| compound | space group | system | experiment | functional | result |
|---|---|---|---|---|---|
| ZnMgSeS | No. 156 | temperature: 300 | - | HSE | lattice thermal conductivity along c at 300 K by the Boltzmann equation in HSE06 13.24 W/(m K) |
| AlGeTe | No. 166 | temperature: 300 | - | HSE06+D3 | lattice thermal conductivity along c at 300 K by the Boltzmann equation in HSE06 3.44 W/(m K) |
| ZnSeO3 | No. 62 | temperature: 300 | - | HSE | lattice thermal conductivity along c at 300 K by the Boltzmann equation in HSE06 1.19 W/(m K) |
| La6MoO12 (lanthanum molybdenum oxide) | No. 148 | temperature: 300 | - | HSE | lattice thermal conductivity along c at 300 K by the Boltzmann equation in HSE06 2.69 W/(m K) |
| Cs2Mg3Te4 (cesium magnesium telluride) | No. 72 | temperature: 300 | - | HSE | lattice thermal conductivity along c at 300 K by the Boltzmann equation in HSE06 0.34 W/(m K) |
| In2AlP3 | Cc | temperature: 300 | - | HSE | lattice thermal conductivity along c at 300 K by the Boltzmann equation in HSE06 29.55 W/(m K) |
| Sc2MoO6 | P321 | temperature: 300 | - | HSE | lattice thermal conductivity along c at 300 K by the Boltzmann equation in HSE06 2.86 W/(m K) |
| MgGeTeO6 | No. 102 | temperature: 300 | - | HSE | lattice thermal conductivity along c at 300 K by the Boltzmann equation in HSE06 26.32 W/(m K) |
| AgCuCdSiSe4 | I-4 | temperature: 300 | - | HSE | lattice thermal conductivity along c at 300 K by the Boltzmann equation in HSE06 1.32 W/(m K) |
| PaVO5 | Pma2 | temperature: 300, grain: 50 | - | HSE | lattice thermal conductivity along c at 300 K by the Boltzmann equation in HSE06 9.29 W/(m K); share of the lattice thermal conductivity in HSE06 at 300 K that is left in grains of 50 nm 64.1 % |
| HgAg2GeTe4 | No. 82 | temperature: 300 | - | HSE | lattice thermal conductivity along c at 300 K by the Boltzmann equation in HSE06 0.76 W/(m K) |
| KLiZn3O4 (potassium lithium zinc oxide) | No. 8 | temperature: 300 | - | HSE | lattice thermal conductivity along c at 300 K by the Boltzmann equation in HSE06 2.82 W/(m K) |
| Cs3Nd(PO4)2 | P21/m | temperature: 300 | - | HSE | lattice thermal conductivity along c at 300 K by the Boltzmann equation in HSE06 0.63 W/(m K) |
| Sn2GeO6 | P42/mnm | temperature: 300 | - | HSE | lattice thermal conductivity along c at 300 K by the Boltzmann equation in HSE06 33.43 W/(m K) |
| wadsleyite (Mg2SiO4) | Imma | temperature: 300 | Mg2SiO4 (forsterite, Pnma): thermal conductivity = 3.3 W/(m K) (ceramic) | HSE | lattice thermal conductivity along c at 300 K by the Boltzmann equation in HSE06 15.72 W/(m K) |
| Ca4PdO6 (calcium palladium oxide) | No. 167 | temperature: 300 | - | HSE | lattice thermal conductivity along c at 300 K by the Boltzmann equation in HSE06 5.02 W/(m K) |